Simulation summary

With HSE, we obtain for Hf2TaIr (P4/mmm) a density of states within about 0.2 eV of the Fermi energy of 0.586 states/eV per atom and a Fermi velocity averaged over the Fermi surface of 5.416 10⁵ m/s.